Simulation summary

LiN₂U (103) surface (I4₁/amd, no. 141), U-terminated, with N beneath; DFT-r2SCAN; surface energy σ: 1.2 J/m²
monoclinic O₆WY₂ (100) surface, terminated by a half layer of YO₂, with O beneath; DFT-r2SCAN; surface energy σ: 1.3 J/m²
MgSe₁₋ₓSₓ (x = 0.244) (F4̄3m, no. 216), randomly substituted solid solution; DFT-HSE06; calculated energy gap: 3.8 eV
hexagonal BN, B-C pair (BN–CN); DFT-HSE06 (remark: B_N(+1) may not be converged); binding energy of the complex for B_N• + C_N× → (B_N-C_N)• (energy released on pairing): 2.01 eV
BaCdFSb (101) surface (P4/nmm, no. 129), Sb-terminated, with CdF beneath, from the bulk band edges; DFT-HSE06; VBM depth below vacuum: 4.4 eV
Fe₁₁O₁₂ (010) surface (P1̄, no. 2), terminated by Fe₃.₅O₃ (out of Fe₄O₃), with O beneath and, on the other side, terminated by 0.5 Fe (out of Fe₄O₃), with Fe₃O₄, Fe₄O₃ and O beneath; r²SCAN+U; mean surface excess energy per unit area: 0.88 J/m²; occupied surface-state energy referenced to the valence band top: 0.16 eV; surface LUMO depth below the bulk conduction band minimum: 0.44 eV; average of the principal surface stresses (mean of both faces, tension positive): 2.3 N/m
chalcopyrite CdP₂Sn (I4̄2d, no. 122), neutral Cd vacancy (VCd), Cd-rich limit; r²SCAN+rVV10; formation energy: 2.9 eV
ZnZrNb2O8 (P2), Zr on Zn's site; r²SCAN with HSE06 band edges (remark: further charges may be stable); (+2/+1) level relative to the valence band maximum: 4.02 eV; (+2/+1) level's depth below the conduction band minimum: 0.84 eV
Pb6B10O21 (P-1), Si on B's site, site 2i at 0.44 0.57 0.8; r²SCAN with HSE06 band edges; unpaired-electron count n_unp at a net charge of +1: 0.00; unpaired-electron count n_unp at a net charge of 0: 1; unpaired-electron count n_unp at a net charge of -1: 0.00
Ag₃CaLa₂ (001) surface (P4/mmm, no. 123), Ca-terminated, with Ag beneath and, on the other side, Ag-terminated, with La beneath; DFT-r2SCAN; mean surface excess energy per unit area: 0.87 J/m²; average of the principal surface stresses (mean of both faces, tension positive): 0.4 N/m
BeO₄Zn₃ (Pmn2₁, no. 31), F substitutional on O (FO), Wyckoff site 2a, x = 0, y = 0.12, z = 0.61; r²SCAN with HSE06 band edges; (+1/0) level's depth below the conduction band minimum: 0.06 eV
As₄Ga₄HgSe (R3m, no. 160), O substitutional on As (OAs), Wyckoff 3a (0, 0, 0.05), at the chemical potential limit that most favors the defect; r²SCAN+rVV10 with HSE06 band edges; formation energy with the Fermi level at midgap: 2.20 eV
FeNi₂Se₆ (C2/m, no. 12); r²SCAN+rVV10; first-neighbor distance r(Ni–Se): 2.37 Å; first-neighbor distance r(Fe–Se): 2.42 Å
antiperovskite Mn₃NPd (111) surface (Pm3̄m, no. 221), terminated by a half layer of N, with Mn₃Pd beneath; DFT-r2SCAN; outward shift δz of outer N atoms with respect to mid-slab: -0.24 Å
Ba₂O₉P₂Te (P1̄, no. 2), K substitutional on Ba (KBa), Wyck. 2i, x/a = 0.37, y/b = 0.81, z/c = 0.42; r²SCAN with HSE06 band edges (remark: further charges may be stable); emission bandwidth at 300 K for electron capture by a center of charge 0: 0.77 eV
CdAs2 (I4122), (110) surface, ending in half a plane of Cd over 2 As, from the bulk band edges; r²SCAN+rVV10; conduction band minimum below the vacuum level: 3.8 eV